First-principles data

[PET-MAD-S 1.6 (machine-learned potential)] monoclinic K2 Sb1 Se4 Y1 (space group P2/m, No. 10), point defect I_{Se} (next to 1 Sb and 2 Y), 1 in 16: energy of substitution = 0.36 eV
[WC] monoclinic O6 Sn1 Ta2 (space group C2/c, No. 15), point defect Pb_{Sn}, 1 in 4 (remark: doubtful: it includes the strain energy of another functional's geometry): energy of substitution = -0.01 eV